Simulation summary

## monoclinic RbGeP (Cm, No. 8)
r2SCAN+rVV10 results
hole mass (at 12° from the normal to the ab plane): 2.6 m_e
hole mass (along b): 7.4 m_e
hole mass (at 12° from a): 7.5 m_e

## monoclinic CaWO₄ (P2₁/c, No. 14)
r²SCAN results
hole mass (at 5° from c): 1.5 m_e
hole mass (along b): 1.9 m_e
hole mass (at 5° from the normal to the bc plane): 5.9 m_e

## Rb2BaOs2O7 (I4/mmm)
r²SCAN results
hole mass (in the ab plane): 2.8 m_e

## Y4MnS7 (Cm)
r²SCAN results
hole mass (at 17° from the normal to the ab plane): 1.2 m_e
hole mass (along b): 5.3 m_e
hole mass (at 17° from a): 25 m_e

## KY2MnO5 (Immm)
r2SCAN+U results
hole mass (along c): 1.4 m_e
hole mass (along b): 4.1 m_e
hole mass (along a): 10 m_e

## monoclinic K₂AgPu₂S₆ (C2/m, No. 12)
r2SCAN+rVV10 results
hole mass (along b): 0.42 m_e
hole mass (along a): 3.0 m_e
hole mass (normal to the ab plane): 20 m_e

## Ag2CdSiSe2S2 (C2)
r²SCAN results
hole mass (along b): 0.71 m_e
hole mass (along c): 0.75 m_e
hole mass (normal to the bc plane): 10 m_e

## orthorhombic Cs₂CdHfS₄ (Fddd, No. 70)
r2SCAN+rVV10 results
hole mass (along a): 1.7 m_e
hole mass (along b): 4.7 m_e
hole mass (along c): 21 m_e

## triclinic Ag₂CuZnCl₆ (P1, No. 1)
r²SCAN results
hole mass (at 11° from [101]): 1.2 m_e
hole mass (at 16° from [10−1]): 3.0 m_e
hole mass (at 13° from the normal to the ac plane): 9.6 m_e

## Rb2NiRhF6 (I4/mmm)
r2SCAN+U results
hole mass (in the ab plane): 1.4 m_e

## Cs3O(NO2) (I4cm)
r²SCAN results
hole mass (in the ab plane): 14 m_e
hole mass (along c): 0.50 m_e

## triclinic K₂AtBr₅ (P1̄, No. 2)
r2SCAN+rVV10 results
hole mass (at 24° from the normal to the bc plane): 0.46 m_e
hole mass (at 15° from [01−1]): 3.8 m_e
hole mass (at 17° from [1−1−1]): 48 m_e